Calculated properties

elementary step OCCHCO* + * → CHCO* + CO* on Ru(10-11) by RPBE//rev-vdW-DF2 (remark: not checked against measurements) → reaction energy with each species adsorbed separately -0.44 eV
the reaction PhEt* + O* → cyclo[C(CHCH3)CHCHCHCHCH]* + OH* on Mo(321), PhEt: ethylbenzene by rev-vdW-DF2 (remark: not checked against measurements) → reaction energy with each species adsorbed separately -0.16 eV